crystal; case; theory; remark; C_Q(¹⁷O) [MHz]; asymmetry parameter η of the electric field gradient tensor
amorphous multicomponent oxide with In, Ga and Zn cations in a mole ratio of 4:1:1; "O atom (bonded to 4 In; 3.70 Å from the defect) at an O vacancy (charge +2; the missing O was bonded to 2 In and 1 Zn; nearest metals In at 2.3 Å, Zn at 2.4 Å, In at 2.6 Å, Zn at 2.9 Å and In at 3.1 Å)"; r2SCAN; "such values missed their lab check; a learned potential made the glass"; -1.39; 0.66